molybdenum (Mo) [Im-3m], substitutional-interstitial Ru-H pair (Ru on the Mo site), supercell of 108 sites, pair distance 2.85 Å, 2 shared host neighbours, H with 4 neighbouring Mo
functional: r2SCAN
remark: not checked against measurements
E_bind (> 0 attractive, < 0 repulsive): 0.004 eV